First-principles data

trigonal Nb3SeI3Cl4 [P3m1, #156] by r²SCAN+rVV10 => E_form -1.21 eV per atom